compound & space group & case & method & remark & result \\
\hline
NiAl (nickel monoaluminide) & Pm-3m, cubic & in tension along [211], other stresses relaxed & RPBE & - & true tensile stress (at 1% tensile strain) 1.72 GPa; true tensile stress (at 2.5% tensile strain) 3.92 GPa; true tensile stress (at 5% tensile strain) 6.79 GPa; true tensile stress (at 7.5% tensile strain) 8.92 GPa; true tensile stress (at 10% tensile strain) 10.5 GPa; true tensile stress (at 12.5% tensile strain) 11.6 GPa \\
C (carbon) & Fd-3m, cubic & in uniaxial strain normal to (100), lateral lattice held & r2SCAN meta-GGA & past the first instability in r2SCAN & true tensile stress (at 33% tensile strain) 227.0 GPa; true tensile stress (at 36% tensile strain) 234.2 GPa; true tensile stress (at 39% tensile strain) 235.1 GPa; true tensile stress (at 42% tensile strain) 232.5 GPa; true tensile stress (at 45% tensile strain) 225.3 GPa \\